Q: What does TASK give for Rb2PaF7 (C2/c)?
A: The computed TASK lowest direct band gap minus fundamental band gap is 0.00 eV.

Task: estimate the TASK result for InGeO3 (P-31m, trigonal).
Answer: computed TASK lowest direct band gap minus fundamental band gap 0.01 eV

Task: estimate the TASK result for Ce3Th4O14 (C2/m, monoclinic).
Answer: computed TASK lowest direct band gap minus fundamental band gap 0.04 eV